Calculated properties

Formula; Space group; Method; Calculated band gap [eV]
K2ZrTiO5; Cmc21; HSE06; 5.32